Simulation summary

SiC (R3m), sheet, 1 layer / LDA / ionization energy 5.3 eV; vs observed: SiC (phase not stated): ionisation energy = 6.5 eV (approximate value)
F6GeTl2(110) surface (Fm-3m), 12.0 Å film / r2SCAN-L / ionization energy 7.8 eV
Cl5CsPb2(100) surface (Immm), 10.8 Å film / PBEsol / ionization energy 6.1 eV
Ga3Al2As5 (I-4m2), (100) surface, 6.0 Å film / PBEsol / ionization energy 5.1 eV
Cd2HgZn2Se5 (R3m), (11-20) surface, 4.2 Å film / HISS / ionization energy 6.6 eV
CeCl6Cs2(111) surface (Fm-3m), 6.1 Å film / HLE16 / ionization energy 8.6 eV
Ba2ClInO3(100) surface (P4/nmm), 8.4 Å film / r2SCAN / ionization energy 4.9 eV
BCuHg2S4(100) surface (I-4), 13.6 Å film / HSE06 / ionization energy 6.2 eV
N3WY(010) surface (Pmc2_1), 11.8 Å film / HISS / ionization energy 6.0 eV
InGa3N2As2 (R3m), (11-20) surface, 7.2 Å film / r2SCAN (remark: doubtful: the cell isn't fully relaxed) / ionization energy 5.1 eV
Cs2F4V(001) surface (I4/mmm), 14.6 Å film / r2SCAN+D3(BJ)-ATM (remark: not the ground state) / ionization energy 0.9 eV
TaSe2H (R3m), sheet, 2 layers / LDA / ionization energy 5.7 eV